crystal	space group	case	method	remark	result
Sn<sub>4</sub>GeS<sub>5</sub>Se<sub>5</sub>	Cm, No. 8	-	PBEsol+D3(BJ)	doubtful	directional harmonic mean hole mass ⟨1/m<sub>h</sub>*⟩⁻¹ 0.649 mₑ
NiAs-type SnIr	-	point defect Mn<sub>Ir</sub>, 16.7% Mn-doped	HSE12s	-	density of electronic states g(E) within roughly 0.4 eV on either side of the Fermi level 0.343 states/eV per atom; spin polarization ratio near the Fermi energy -9.96 %; total spin magnetic moment of the cell 4.514 μ_B; highest spin moment of any atom 4.494 μ_B
BaNi<sub>3</sub> intermetallic	P6<sub>3</sub>/mmc, No. 194	-	DFT-PBEsol	-	lowest Γ-point phonon frequency excluding acoustic modes (imaginary reported as negative) 31.43 cm-1
MoFr<sub>2</sub>OCl<sub>5</sub>	I4mm, No. 107	-	r2SCAN+D3(BJ)-ATM	doubtful: it includes the strain energy of another functional's geometry	ΔE<sub>f</sub> -1.89 eV per atom